Simulation summary

DFT (r2SCAN) run on ScRh2Sn [I4/mmm] finished: unscreened intraband plasma energy = 4.80 eV, lowest of the three principal unscreened plasma energies = 2.55 eV, lowest plasmon frequency = 13.95 eV, solar absorptance of an opaque sample = 47 %, daylight transmission at 10 nm thickness = 27 %, width of the energy range where the principal components of Re ε differ in sign = 0.12 eV
DFT (r2SCAN) run on VNi2Ir [I-4m2] finished: unscreened intraband plasma energy = 4.25 eV, lowest of the three principal unscreened plasma energies = 3.89 eV, lowest plasmon frequency = 12.08 eV, solar absorptance of an opaque sample = 34 %, daylight transmission at 10 nm thickness = 6 %, width of the energy range where the principal components of Re ε differ in sign = 0.00 eV